First-principles data

monoclinic HfO2 (space group P21/c), La on Hf's site next to Nb on Hf's site, charge 0, atom: Nb with 7 O at 1.87 to 2.24 Å, part of the defect | HSE06 ΔSCF on r2SCAN geometries (remark: such values missed their lab check, which had only other elements) | Nb 3d BE shift referenced to the niobium-on-hafnium defect with charge +1 -0.36 eV
reaction Co(EtCp)* → Co(cyclo[C(CHCH3)CHCHCHCH])* + H* on Co/Si-terminated CoSi2(110) | rev-vdW-DF2 | C–H distance in the transition state, breaking bond 1.72 Å | magnitude of the TS imaginary frequency with the slab atoms held fixed 632 cm-1 | net Bader charge of the adsorbate at the transition state -0.87 e | ZPE correction to the forward barrier -0.23 eV
amorphous indium-zinc oxide (5:1 In:Zn), O atom (bonded to 3 In; 2.98 Å from the defect) at interstitial H (charge -1; as H on metal; nearest metals In at 1.9 Å, In at 2.0 Å, In at 2.9 Å, Zn at 3.1 Å and Zn at 3.4 Å) | HSE06 on r2SCAN geometries (remark: such values missed their lab check; a learned potential made the glass; usually not the lowest form at this charge) | oxygen-17 quadrupolar coupling C_Q 5.62 MHz
the reaction AlClI2* → AlClI* + I* on Al/Cu-terminated θ-CuAl2(101) | rev-vdW-DF2 | Al–I distance in the transition state, breaking bond 3.09 Å | magnitude of the TS imaginary frequency with the slab atoms held fixed 31 cm-1 | net Bader charge of the adsorbate at the transition state -0.27 e | ZPE correction to the forward barrier 0.00 eV
wurtzite cadmium sulfide (space group P63mc), potassium interstitial, each chemical potential set to the energy per atom of the pure element | rev-vdW-DF2 with HSE06 band edges (remark: a lower state may be missing; not checked against measurements) | defect formation energy at mid-gap -0.68 eV | lowest-formation-energy charge state at midgap 1 e
elementary step CH3CH2OH* → CH3CHOH* + H* on the Ru(0001) surface precovered by 3.1 Me-amd nm⁻², 1.59 nm² cell, Me-amd: N,N'-dimethylacetamidinate | harmonic transition-state theory on rev-vdW-DF2 (remark: this method missed its lab check on clean surfaces' barriers) | base-10 logarithm of the forward reaction rate constant in s⁻¹ at 200 °C 2.3 | base-10 logarithm of the forward reaction rate constant in s⁻¹ at 300 °C 4.0 | base-10 logarithm of the forward reaction rate constant in s⁻¹ at 400 °C 5.2 | log10 kb (s⁻¹ per site, unit coverages) at 300 °C 7.7 | common logarithm of the reaction probability per surface collision from the gas phase at 300 °C, layer blocking not included -8.7
reaction Rh(C2H4)2(Cp)* → Rh(C2H4)2* + (Cp)* on Rh(100) | harmonic transition-state theory on r2SCAN+rVV10//rev-vdW-DF2 (remark: the same calculation in rev-vdW-DF2 missed its lab check on barriers; an adsorbate's ring lies on the surface, and has nearly left its metal; the barrier may be too low, as DFT didn't follow the whole path) | base-10 logarithm of the forward reaction rate constant in s⁻¹ at 200 °C 10.0 | base-10 logarithm of the forward reaction rate constant in s⁻¹ at 300 °C 10.5 | base-10 logarithm of the forward reaction rate constant in s⁻¹ at 400 °C 10.9
[Ga(C6H15NO3)(H2O)5]³⁺(aq), octahedral, singlet, ligand bound by 1 alcohol O, protonated at alcohol O ×2 and amine N; ligand, in any protonation state: triethanolamine | ωB97M-V/SMD//B3LYP-D4 with no outer waters | intrinsic atomic orbital (IAO) charge of the Ga atom 1.35 e | intrinsic atomic orbital charge on the triethanolamine ligand 0.63 e | mean IAO charge of the aqua ligands 0.20 e | IAO partial charge of the most positively charged hydrogen atom 0.450 e
InAl3P4 (space group P-43m), substitutional hydrogen impurity at the phosphorus site, chemically ordered alloy, elemental reservoirs (Δμi = 0 for all species) | r2SCAN with HSE06 band edges (remark: not checked against measurements) | defect formation energy at mid-gap 3.37 eV | lowest-formation-energy charge state at midgap 0.00 e
fivefold site of ScF3(100), ligand transfer F* + AlCl2(CH3) → Cl* + AlFCl(CH3), which hands Cl to a top Sc atom (originally bonded to 5 F), A = 1.62 nm² per surface cell | RPBE//r2SCAN+rVV10 (remark: r2SCAN+rVV10 missed its lab check on barriers; no saddle was found) | energy barrier from the adsorbed state 1.36 eV
rutile TiO2 (space group P42/mnm), Os on Ti's site, net spin 0 μB at charge +4 and 1 μB at charge +3 | HSE06 (remark: an unsure charge correction; depends on the cell's size; such barriers missed their lab check, and real ones can be far lower) | Eb (Marcus), electron capture, q = +4 1.09 eV
β-silicon nitride, complex formed by a silicon vacancy and a hydrogen interstitial, net magnetization 0 μB (q = -1), 1 μB (q = -2), metastable geometry for q = -2 | r2SCAN (remark: one charge is never the lowest (negative U); one vibration describes it poorly; from an extrapolated curve; such values missed their lab check) | dimensionless Huang–Rhys coupling constant S for the defect relaxing in charge state -1 from its charge -2 geometry 18
clean GaN(10-10) surface, ordered monolayer of the thiol C6H5F9S (R-SH → RS* + H*, R = 1H,1H,2H,2H-perfluorohexyl, H* on a surface anion), molecular coverage 3.04 nm⁻², 1 per periodic cell | r2SCAN+rVV10 on rev-vdW-DF2 geometries (remark: this kind of calculation missed its lab check; such changes were mostly too negative) | work function change upon coating (vacuum level shift, no band bending) 0.94 eV
free-standing HfO2 slab (parent phase: polar orthorhombic Pca21, orientation: (001), cation layers: 6), polar axis along c, 1×2 supercell (52 Å²) with 2 OH⁻ adsorbed on the positive surface and 2 H⁺ on the negative surface, 2 Sm substituting for Hf and 1 oxygen vacancy, dopants in the outermost cation layer of the negative polar surface | r2SCAN+rVV10 (remark: not checked against measurements) | min. Sm–Sm pair distance 3.52 Å | closest Sm-to-O-vacancy distance 2.23 Å
α-calcium fluoride, Mg_i migration, path: the lowest for long-range travel, charge +2 | r2SCAN (remark: not checked against measurements) | migration barrier Em 2.14 eV
hafnium carbide (space group Fm-3m), tensile axis ∥ [110], all other σij = 0 | r2SCAN | true stress at 15% elongation 48.2 GPa